Calculated properties

| crystal | case | functional | remark | result |
|---|---|---|---|---|
| amorphous SiO2 with 4.1 OH/nm² | band of the Si-O stretch of OH bonded to Si (mixed with the motion of the slab's own bonds; the lower in wavenumber of 2 such; one mode per cell) at the reacting site before the step O-H* + SiH2I2 → O-SiH2I* + HI, 1.5 nm² cell | r²SCAN+rVV10 | one small patch, and a learned potential made the glass | mean bond distance of the stretching bonds 1.633 Å; longitudinal interatomic force constant (Cartesian IFC) of the bond 25.9 eV/Å² |
| clean, 2×1-reconstructed (001) face of silicon | band of the symmetric C-H stretch of CH3 bonded to Si (one mode per cell) at the reacting site after the step SiH3CH3(g) → SiH2CH3* + H* (at the two atoms of one dimer (bare Si and bare Si)), 2.4 nm² cell | DFT-PBEsol | the product may have lower forms | mean bond distance of the stretching bonds 1.103 Å |
| bare (0001) surface of β-Si3N4 | band of the N-C stretch of CH2 bonded to C and N (mixed with the rock of CH3 bonded to C; the 3rd highest in wavenumber of 3 such; one mode per cell) at the reacting site after the step Hf(NEtMe)4 → Hf(NEtMe)3* + NEtMe*, 1.5 nm² cell | r²SCAN+rVV10 | the product may have lower forms | mean bond distance of the stretching bonds 1.510 Å; longitudinal interatomic force constant (Cartesian IFC) of the bond 13.2 eV/Å²; share of the assigned vibration in the band 29 % |